DFT results

DFT-r2SCAN gives a vanadium atom occupying a magnesium lattice site in ordered Mg$_{0.25}$Zn$_{0.75}$Se [P$\bar{4}$3m] (ordered alloy) a distance from the V atom to its nearest neighbour, Se (charge +1) of 2.47 Å, a displacement of the V atom from the lattice site (charge +1) of 0.00 Å, a distance from the V atom to its nearest neighbour, Se (charge 0) of 2.54 Å and a displacement of the V atom from the lattice site (charge 0) of 0.17 Å.